Computed values

r²SCAN+D3(BJ)-ATM run on hafnon (HfSiO₄), (1 1 0) slab, 7.0 Å thick film finished: ionization energy = 8.18 eV
PW91 run on beta-Si₃N₄, neutral nitrogen monovacancy (site 2 of 2), Si-rich limit, 28-atom supercell (remark: doubtful: it includes the strain energy of another functional's geometry) finished: formation energy = 3.63 eV
DFT (PBE) run on Ni2GeSi (Pmm2), (110) surface, 6.8 Å film finished: computed band gap = 0.00 eV
DFT (PBEsol) run on Hf4SiGe3O16 (P-43m) (remark: doubtful) finished: hole mass (harmonic mean over directions) = 2.598 m_e